DFT results

At the r²SCAN level, B on Si's site near the interface of SiO2 on Si0.75Ge0.25(001) strained to Si (1.1 Å from interface 1 in a-SiO2, coordinated by 4 O) (remark: one site in one model; shallow levels aren't counted) shows a stable charge across the gap of Si0.75Ge0.25 of -1 e.
At the HSE level, In on Si's site near the interface of pseudomorphic Si0.75Ge0.25 on Si(001) (Δz = 2.0 Å into Si from interface 1, site with coordination 4 (all Si)) (remark: one site in one model; shallow levels aren't counted) shows a stable charge across the gap of Si0.75Ge0.25 of -1 e.